When the (100) surface of Ca2Ni2Zn in Immm (8.2 Å film) is calculated with HSE03, the calculated E_gap is 0.00 eV.
When CGaZr4 in P4/mcc is calculated with r2SCAN meta-GGA, the DOS near EF (about ±0.4 eV) is 0.839 states/eV per atom.